Simulation summary

Calculations on a surface Ge atom (bonded to 2 Ge, and to C of the adsorbate; 0.6 Å below the adsorbate-free surface's top heavy atom) beside reacted CH2 (inserted into a surface Ge-Ge bond) on clean Ge(100)-p(2×2) with buckled dimers (coverage 0.78 × 10¹⁴ cm⁻²) with HSE06 ΔSCF on r2SCAN+rVV10 geometries (remark: a 3p hole stands in for the 3d one; other products may be lower; less sure, as electrons probably drifted into a level that the hole pulls down) yield a BE(Ge 3d5/2) relative to E_vac of the surface prior to adsorption (single-line experimental calibration) of 34.20 eV and a Ge 3d5/2 binding energy shift relative to the substrate peak of 0.38 eV.
With HSE06 ΔSCF on r2SCAN+rVV10 geometries, we obtain for a surface Ge atom (bonded to 3 Si, and to Si of the adsorbate; 0.4 Å below the adsorbate-free surface's top heavy atom) beside reacted SiH2Cl2 (split into ClH2Si (on Ge) and Cl (on Si)) on clean p(2×2)-reconstructed Si0.5Ge0.5(100) surface with asymmetric dimers (coverage 0.82 × 10¹⁴ cm⁻²) (remark: its lab check passed, but had no case like this; one random arrangement of the alloy; a 3p hole stands in for the 3d one; other products may be lower) a BE(Ge 3d5/2) relative to E_vac of the surface prior to adsorption (single-line experimental calibration) of 34.11 eV and a Ge 3d5/2 binding energy shift relative to the substrate peak of 0.17 eV.